Simulation summary

| Formula | Space group | Case | Method | Remark | Isotropic ¹⁷⁷Hf hyperfine coupling a [MHz] | Axial ¹⁷⁷Hf hyperfine coupling b (A∥ = a + 2b) [MHz] |
|---|---|---|---|---|---|---|
| monoclinic HfO2 | P21/c | interstitial H next to interstitial N, charge +1, spin 1/2, about C1 symmetry, nucleus: Hf with 7 O at 2.03 to 2.30 Å and 1 N at 2.86 Å, 2.86 Å from the atom with the most spin | DD-PBE0 on HSE06 geometries | this charge is never the stable one; the isotropic part lacks core polarization | 14.7 | 1.51 |